{"formula": "samarium cobalt silicide SmCoSi", "sg": "P4/nmm", "xc": "DFT (PBEsol)", "V/N [Å3/atom]": 18}
{"formula": "Ag-Au compound Ag2Au", "sg": "P-3m1", "xc": "EAM (force field)", "V/N [Å3/atom]": 17}
{"formula": "Ti-Zn-Rh compound Ti4ZnRh", "sg": "P4/nmm", "case": "2 + 2 superlattice", "xc": "r2SCAN meta-GGA", "V/N [Å3/atom]": 16}
{"formula": "ordered Zn0.5Cd0.5As2", "sg": "P222_1", "case": "2 + 2 superlattice", "xc": "optB88-vdW", "V/N [Å3/atom]": 25}
{"formula": "lead tin selenide PbSnSe2", "sg": "R3m", "xc": "PET-MAD-S 1.6 (machine-learned potential)", "V/N [Å3/atom]": 30}
{"formula": "antiperovskite Sr3SnO", "xc": "DFT (PBEsol)", "V/N [Å3/atom]": 26}
{"formula": "Y2SnGe", "sg": "C2/m", "case": "2 + 2 superlattice", "xc": "r2SCAN meta-GGA", "V/N [Å3/atom]": 25}
{"formula": "ordered EuZn2Si1.5Ge0.5", "sg": "Amm2", "xc": "r2SCAN meta-GGA", "V/N [Å3/atom]": 18}